1. palladium tetrafluoride (P2/c): r2SCAN+rVV10 CBM effective mass 4.50 mₑ
2. Rb2PuO2Br4 (C2/m): r2SCAN+rVV10 CBM effective mass 14.00 mₑ
3. PbMn2F8 (I-42m): r2SCAN+U CBM effective mass 1.90 mₑ
4. Tl3ErBi2S6 (C2/m): r2SCAN+rVV10 CBM effective mass 0.29 mₑ
5. C10H4N2S4 (P21/c): r2SCAN+rVV10 CBM effective mass 5.70 mₑ
6. CoV2Se4 (C2/m): r²SCAN CBM effective mass 1.90 mₑ
7. Mg2RuH6 (Fm-3m): r²SCAN CBM effective mass 0.69 mₑ
8. K2PdAs2Se6 (P-3): r2SCAN+rVV10 CBM effective mass 1.10 mₑ
9. Ac3CoO6 (Cmc21): r2SCAN+U CBM effective mass 17.00 mₑ
10. BaRhTaO6 (P312): r²SCAN CBM effective mass 9.90 mₑ
11. C12H15Cl2CoN4O (P-1): r2SCAN+rVV10 CBM effective mass 7.50 mₑ
12. scandium chloride (R-3): r2SCAN+rVV10 CBM effective mass 5.10 mₑ
13. Mg2CrSbO6 (P21/m): r2SCAN+U CBM effective mass 0.73 mₑ
14. La2SnCl2 (P-3m1): r2SCAN+rVV10 CBM effective mass 0.46 mₑ
15. C6H12O4S (P21): r2SCAN+rVV10 CBM effective mass 1.60 mₑ
16. CsFe2SnBr8 (P1): r2SCAN+U+rVV10 CBM effective mass 20.00 mₑ
17. FrNiCl3 (P63/mmc): r2SCAN+U+rVV10 CBM effective mass 14.00 mₑ
18. C24H32N2NiO10 (P-1): r2SCAN+rVV10 CBM effective mass 5.70 mₑ
19. YAuTe2 (R3m): r2SCAN+rVV10 CBM effective mass 0.47 mₑ
20. K3Cu3P2 (R-3m): r²SCAN CBM effective mass 0.45 mₑ
21. CaLaMnMoO6 (Pc): r2SCAN+U CBM effective mass 10.00 mₑ
22. InTiMoO6 (P42nm): r2SCAN+U CBM effective mass 3.10 mₑ
23. RaRuF6 (R-3m): r²SCAN CBM effective mass 22.00 mₑ
24. IrAs3O9 (P-1): r²SCAN CBM effective mass 0.69 mₑ